Calculated properties

Task: estimate the rev-vdW-DF2 result for bulk solid Rh<sub>4</sub>F<sub>20</sub> (molecular crystal, space group P21/c, 2 formula units per primitive cell) (remark: the crystal's vibrations may need more k-points).
Answer: lowest optical phonon frequency at q = 0 31 cm^-1

Task: estimate the transition-state theory on rev-vdW-DF2//r2SCAN+rVV10 result for the reaction Hf(NMe2)4 → C8H23HfN4* + H* (by C-H scission, on the surface's metal atoms; Hf(NMe2)4 = tetrakis(dimethylamido)hafnium) at a full inhibitor layer of bis(dimethylamino)dimethylsilane (bound by SiMe2(NMe2)2 → SiC4H12N* + C2H6N*; 1.1 per nm²), less one molecule per cell, on pristine TiN(100) (1.78 nm² cell, gas at 10 Pa) (remark: not checked against measurements; no path to this product was searched; with estimated vibrations).
Answer: log10 of the net rate per site in s⁻¹ at 150 °C, ignoring competing reactions -15.8, log10 of the net rate per site in s⁻¹ at 250 °C, ignoring competing reactions -10.3 and log10 of the net rate per site in s⁻¹ at 350 °C, ignoring competing reactions -6.7

Q: What does r²SCAN give for an O atom (bonded to 1 In, 1 Ga and 2 Zn; 2.82 Å from the defect) at interstitial H (charge -1; as a hydroxyl; nearest metals Ga at 2.4 Å, Ga at 2.5 Å, Zn at 2.5 Å, Zn at 2.7 Å and In at 2.9 Å) in low-density amorphous InGaZnO<sub>4</sub> (5.53 g/cm³) (remark: such values missed their lab check; a learned potential made the glass; metals trap two of the electrons, and in HSE06 such forms are almost never as stable as charge +1; includes a lasting rearrangement of the glass)?
A: The electric quadrupole coupling constant C_Q of the O-17 nucleus is -1.52 MHz and the asymmetry parameter η of the electric field gradient tensor is 0.88.

Q: What does r²SCAN give for interstitial Pt in wurtzite gallium mononitride (net spin 1 μB at charge +1 and 0 μB at charge 0) (remark: such barriers missed their lab check, and real ones can be far lower)?
A: The classical e⁻ capture barrier (CCD curve crossing, q<sub>initial</sub> = +1) is 0.66 eV, the Marcus barrier for electron capture in charge state +1 is 0.63 eV and the Marcus barrier height for hole trapping at the defect with charge 0 is 0.02 eV.